Calculated properties

Within r2SCAN+rVV10, H<sub>2</sub>O adsorbed on the clean Ir(111) surface (adsorbed without dissociation, 0.98/nm²) (remark: this method missed its lab check) is found to have an adsorption energy (negative if bound) of -0.65 eV.